Calculated properties

With r²SCAN, we obtain for orthorhombic NiSi (Pnma, orthorhombic) (MnP prototype, b < a < c setting, uniaxial deformation normal to the (100) plane, in-plane lattice fixed) (remark: not well converged with the k-mesh, so an early peak may not be real) a true stress at 1.2% tensile strain of 3.58 GPa, a true stress at 3% tensile strain of 8.20 GPa, a true stress at 6% tensile strain of 14.4 GPa, a true stress at 9% tensile strain of 19.9 GPa, a true stress at 12% tensile strain of 23.9 GPa and a true stress at 15% tensile strain of 26.5 GPa.
With GGA-PBEsol, we obtain for cubic Ir (Fm-3m, cubic) (uniaxial deformation normal to the (110) planes, Poisson effect suppressed) a true stress at 1.2% tensile strain of 8.29 GPa, a true stress at 3% tensile strain of 18.8 GPa, a true stress at 6% tensile strain of 32.0 GPa and a true stress at 9% tensile strain of 40.8 GPa.
With RPBE, we obtain for cubic Al (Fm-3m, cubic) (under [211] uniaxial tensile stress) (remark: past the first instability in r2SCAN) a true stress at 15% tensile strain of 6.42 GPa, a true stress at 17.5% tensile strain of 6.53 GPa, a true stress at 20% tensile strain of 6.46 GPa and a true stress at 22.5% tensile strain of 6.22 GPa.
Calculations on cubic W (Im-3m, cubic) (under [110] uniaxial tensile stress) with RPBE yield a true stress at 1% tensile strain of 3.72 GPa, a true stress at 2.5% tensile strain of 8.97 GPa, a true stress at 5% tensile strain of 17.2 GPa, a true stress at 7.5% tensile strain of 24.3 GPa, a true stress at 10% tensile strain of 29.9 GPa and a true stress at 12.5% tensile strain of 34.1 GPa.
With r²SCAN, we obtain for TaN (P-6m2) (WC-type structure, under a constant hydrostatic pressure of 8 GPa, in tension along [0001], other stresses relaxed, stress and strain counted from the hydrostatic state) (remark: past the first instability in r2SCAN) a true stress at 32.5% tensile strain of 131.7 GPa, a true stress at 35% tensile strain of 130.3 GPa and a true stress at 37.5% tensile strain of 127.1 GPa.
With RPBE, we obtain for Ge (Fd-3m) (under a constant hydrostatic pressure of 8 GPa, in tension along [100], other stresses relaxed, stress and strain counted from the hydrostatic state) a true stress at 15% tensile strain of 14.1 GPa, a true stress at 17.5% tensile strain of 15.5 GPa and a true stress at 20% tensile strain of 16.7 GPa.
Calculations on rhombohedral NbLiO3 (R3c, rhombohedral) (structure type LiNbO3, tensile axis ∥ [10-11], other σ_ij = 0) with RPBE (remark: the structure may change to another form before the highest stress; past the first instability in r2SCAN) yield a true stress at 18.8% tensile strain of 5.36 GPa and a true stress at 20% tensile strain of 2.55 GPa.
Calculations on cubic CoSi2 (Fm-3m, cubic) (fluorite structure, uniaxial tension along [210], all other stress components relaxed) with RPBE yield a true stress at 1% tensile strain of 1.49 GPa, a true stress at 2.5% tensile strain of 3.65 GPa, a true stress at 5% tensile strain of 6.96 GPa, a true stress at 7.5% tensile strain of 9.95 GPa and a true stress at 10% tensile strain of 12.6 GPa.
With RPBE, we obtain for cubic Mo (Im-3m, cubic) (under [221] uniaxial tensile stress) a true stress at 15% tensile strain of 24.6 GPa, a true stress at 17.5% tensile strain of 27.0 GPa and a true stress at 20% tensile strain of 29.1 GPa.
With GGA-PBEsol, we obtain for cubic Ta (Im-3m, cubic) (under [211] uniaxial tensile stress) a true stress at 15% tensile strain of 15.6 GPa, a true stress at 17.5% tensile strain of 16.3 GPa and a true stress at 18.8% tensile strain of 16.3 GPa.
With RPBE, we obtain for an ordered alloy with Be on 1 of 8 Ga sites in GaAs (F-43m, cubic) (neutral Ga7BeAs8 supercell, space group F-43m, uniaxial tension along [111], all other stress components relaxed) a true stress at 15% tensile strain of 9.03 GPa.
With RPBE, we obtain for cubic CeO2 (Fm-3m, cubic) (fluorite structure, uniaxial tension along [111], all other stress components relaxed) a true stress at 1% tensile strain of 1.06 GPa, a true stress at 2.5% tensile strain of 2.50 GPa, a true stress at 5% tensile strain of 4.50 GPa, a true stress at 7.5% tensile strain of 5.78 GPa, a true stress at 10% tensile strain of 6.57 GPa and a true stress at 12.5% tensile strain of 6.84 GPa.